AlN [P63mc], wurtzite structure, under a constant hydrostatic tension of 2 GPa, in tension along [0001], other stresses relaxed, stress and strain counted from the hydrostatic state by r2SCAN => Al-N bond length (most elongated bond of this type) under a tensile strain of 0% 1.905 angstrom, Al-N bond length (most elongated bond of this type) under a tensile strain of 1% 1.914 angstrom, Al-N bond length (most elongated bond of this type) under a tensile strain of 2.5% 1.930 angstrom, Al-N bond length (most elongated bond of this type) under a tensile strain of 5% 1.961 angstrom, Al-N bond length (most elongated bond of this type) under a tensile strain of 7.5% 2.001 angstrom, Al-N bond length (most elongated bond of this type) under a tensile strain of 10% 2.048 angstrom